Calculated properties

Calculations on randomly distributed substitutional Ti on Cu sites in copper [Fm-3m] (c = 5.8/100 per lattice site) with DFT (PBEsol) yield a typical spacing from one titanium atom to the closest other titanium atom of 3.25 Å, a typical distance d(Ti–Cu) to the closest Cu atom of 2.54 Å and a typical spacing from one copper atom to the closest other copper atom of 2.50 Å.